MnRu3 (space group Pmmn, orthorhombic), +2.4% biaxial strain in (001), no Poisson relaxation; GGA-PBEsol; net magnetization 0.1 Bohr magnetons per atom
Cu2NiO2 (space group C2/c, monoclinic), +−+− spin arrangement; r2SCANh; net magnetization 0.0 Bohr magnetons per atom
HgMn3Se3Te (space group P3m1, trigonal), magnetic moments reversed on every other (11-20) plane; LDA; net magnetization 0.0 Bohr magnetons per atom
W3MoCu2Co10 (space group P4/mmm, tetragonal), 7.5 GPa; r²SCAN (remark: doubtful: a reported test of magnetic order or of stability may not show what is said of it); net magnetization 0.3 Bohr magnetons per atom
RbGdS2 (space group P6_3/mmc, hexagonal); GGA-PBEsol; net magnetization 1.7 Bohr magnetons per atom
VPd3 (space group Pm-3m, cubic), ε_[001] = +3%, uniaxial; LDA; net magnetization 0.3 Bohr magnetons per atom
MnFe2Al4 (space group R-3m), at 15 GPa; LDA (remark: doubtful); net magnetization 0.0 Bohr magnetons per atom
FeNi9Pd2 (space group P4/mmm, tetragonal); r2SCAN+rVV10; net magnetization 0.9 Bohr magnetons per atom
Cs4IrS4 (space group C2/m), +3% uniaxial strain along [100]; HLE17 (remark: not the ground state); net magnetization 0.1 Bohr magnetons per atom
Fe5Pt6Co (space group Cmmm); GGA-PBEsol; net magnetization 1.6 Bohr magnetons per atom
CuRhF6 (space group P-3, trigonal); GGA-PBEsol (remark: doubtful); net magnetization 0.1 Bohr magnetons per atom
Rh2Pd7 (space group Fmmm, orthorhombic); r²SCAN (remark: doubtful); net magnetization 0.7 Bohr magnetons per atom